the reaction Zn(C2H5)2(g) + MoO2Cl2(g) → Mo(s) + ZnCl2(g) + C2H6(g) + 2 CO(g) + 2 H2(g) by RPBE//rev-vdW-DF2 (remark: this method missed its lab check, putting depositions too far uphill) => electronic energy of reaction 2.18 eV, Gibbs reaction energy at 200 °C, all gases at 1 bar each -0.70 eV, Gibbs reaction energy at 300 °C, all gases at 1 bar each -1.21 eV, Gibbs reaction energy at 400 °C, all gases at 1 bar each -1.71 eV
the reaction NbCl5(g) + 13/4 SiH4(g) → NbSi2(s) + 5/4 SiCl4(g) + 13/2 H2(g) by rev-vdW-DF2 (remark: this method missed its lab check, putting depositions too far uphill) => electronic energy of reaction -2.45 eV, Gibbs reaction energy at 200 °C, all gases at 1 bar each -4.17 eV, Gibbs reaction energy at 300 °C, all gases at 1 bar each -4.49 eV, Gibbs reaction energy at 400 °C, all gases at 1 bar each -4.82 eV
the reaction RuH2(PF3)4(g) + O3(g) → Ru(s) + 4 PF3(g) + O2(g) + H2O(g) by r2SCAN+rVV10//rev-vdW-DF2 (remark: this method missed its lab check, putting depositions too far uphill) => electronic energy of reaction -1.10 eV, Gibbs reaction energy at 200 °C, all gases at 1 bar each -4.19 eV, Gibbs reaction energy at 300 °C, all gases at 1 bar each -4.81 eV, Gibbs reaction energy at 400 °C, all gases at 1 bar each -5.41 eV
reaction 1/2 [RhCl3]2(g) + SiH3CH3(g) → Rh(s) + SiCl3CH3(g) + 3/2 H2(g) by RPBE//rev-vdW-DF2 (remark: this method missed its lab check, putting depositions too far uphill) => electronic energy of reaction -3.88 eV, Gibbs reaction energy at 200 °C, all gases at 1 bar each -4.29 eV, Gibbs reaction energy at 300 °C, all gases at 1 bar each -4.36 eV, Gibbs reaction energy at 400 °C, all gases at 1 bar each -4.44 eV
reaction Ir(C2H4)2(acac)(g) + 35/4 O2(g) → Ir(s) + 7 CO2(g) + 2 CO(g) + 4 H2(g) + 7/2 H2O(g), acac: acetylacetonate by optB88-vdW//rev-vdW-DF2 (remark: this method missed its lab check, putting depositions too far uphill) => electronic energy of reaction -33.61 eV, Gibbs reaction energy at 200 °C, all gases at 1 bar each -38.40 eV, Gibbs reaction energy at 300 °C, all gases at 1 bar each -39.26 eV, Gibbs reaction energy at 400 °C, all gases at 1 bar each -40.12 eV
reaction 3 MoH2Cp2(g) + 4/3 SiH3Cl(g) → Mo3Si(s) + 1/3 SiCl4(g) + 6 CpH(g) + 2 H2(g) by rev-vdW-DF2 (remark: this method missed its lab check, putting depositions too far uphill) => electronic energy of reaction -0.86 eV, Gibbs reaction energy at 200 °C, all gases at 1 bar each -3.68 eV, Gibbs reaction energy at 300 °C, all gases at 1 bar each -4.30 eV, Gibbs reaction energy at 400 °C, all gases at 1 bar each -4.90 eV
reaction Co(acac)2(g) + 2 SiH3Cl(g) → CoSi2(s) + 3 C2H2(g) + 4 CO(g) + 6 H2(g) + 2 HCl(g), acac: acetylacetonate by rev-vdW-DF2 (remark: this method missed its lab check, putting depositions too far uphill) => electronic energy of reaction 12.85 eV, Gibbs reaction energy at 200 °C, all gases at 1 bar each 3.36 eV, Gibbs reaction energy at 300 °C, all gases at 1 bar each 1.69 eV, Gibbs reaction energy at 400 °C, all gases at 1 bar each 0.01 eV
reaction ScCp3(g) + 6 Al(CH3)3(g) → Al3Sc(s) + 3 AlCp(g) + 18 CH3(g) by rev-vdW-DF2 (remark: this method missed its lab check, putting depositions too far uphill) => electronic energy of reaction 35.79 eV, Gibbs reaction energy at 200 °C, all gases at 1 bar each 25.18 eV, Gibbs reaction energy at 300 °C, all gases at 1 bar each 23.31 eV, Gibbs reaction energy at 400 °C, all gases at 1 bar each 21.47 eV
reaction 2 Mo(s) + B2H6(g) → 2 MoB(s) + 3 H2(g) by RPBE//rev-vdW-DF2 (remark: not checked against measurements) => electronic energy of reaction -1.76 eV, Gibbs reaction energy at 200 °C, all gases at 1 bar each -3.09 eV, Gibbs reaction energy at 300 °C, all gases at 1 bar each -3.29 eV, Gibbs reaction energy at 400 °C, all gases at 1 bar each -3.50 eV
reaction Ti(CH3)2Cp2(g) + 7/2 [Al(N(CH3)2)3]2(g) → Al3Ti(s) + 2 Al(N(CH3)2)2(CH3)(g) + 2 AlCp(g) + 17 CH3NCH2(g) + 17/2 H2(g) by r2SCAN+rVV10//rev-vdW-DF2 (remark: this method missed its lab check, putting depositions too far uphill) => electronic energy of reaction 36.60 eV, Gibbs reaction energy at 200 °C, all gases at 1 bar each 14.03 eV, Gibbs reaction energy at 300 °C, all gases at 1 bar each 10.03 eV, Gibbs reaction energy at 400 °C, all gases at 1 bar each 6.03 eV
the reaction Ni(iPr-dad)2(g) + 4 SiH2Cl2(g) → NiSi2(s) + 4 CH3C(CH2)NH2(g) + 2 SiCl2(g) + 2 C2H4(g) + 4 HCl(g), iPr-dad: 1,4-diisopropyl-1,4-diazabutadiene by optB88-vdW//rev-vdW-DF2 (remark: this method missed its lab check, putting depositions too far uphill) => electronic energy of reaction 7.06 eV, Gibbs reaction energy at 200 °C, all gases at 1 bar each 1.34 eV, Gibbs reaction energy at 300 °C, all gases at 1 bar each 0.18 eV, Gibbs reaction energy at 400 °C, all gases at 1 bar each -0.96 eV
reaction MoCl4(g) + 3/2 Si2H6(g) → MoSi2(s) + SiCl4(g) + 9/2 H2(g) by r2SCAN+rVV10//rev-vdW-DF2 (remark: this method missed its lab check, putting depositions too far uphill) => electronic energy of reaction -4.52 eV, Gibbs reaction energy at 200 °C, all gases at 1 bar each -5.74 eV, Gibbs reaction energy at 300 °C, all gases at 1 bar each -5.96 eV, Gibbs reaction energy at 400 °C, all gases at 1 bar each -6.19 eV